Computed values

At the r2SCAN level, W_Al in OsAl (Pm-3m) shows a net Bader charge of tungsten of 1.13 e, a μ(W) of 0 Bohr magnetons, a trace of the relaxation volume tensor of 3.9 Å³, a minimum W-Os distance of 2.62 Å and a minimum W-Al distance of 3.01 Å.
At the r2SCAN on r2SCAN+rVV10 geometries level, a W atom (bonded to 6 F) of intact adsorbed WF6 on bare W(110) (coverage 0.88 per nm²) (remark: at best metastable, as a reacted form is lower) shows a ground-state Bader charge of W of 2.58 e, a final-state Bader charge of W, including the core-hole charge of 2.21 e and a Bader electron gain ΔN of the adsorbate in response to core ionization (overestimates the transferred charge) of 1.22.
According to r2SCAN on r2SCAN+rVV10 geometries, a W atom (in Cl5W; bonded to 5 Cl, and to O of the surface) of reacted WCl6 (split into Cl5W (on O and Zr) and Cl (on Zr)) on bare (-111) surface of monoclinic ZrO2 (surface coverage 0.75 nm⁻²) (remark: other products may be lower) has a ground-state Bader charge of W of 2.60 e.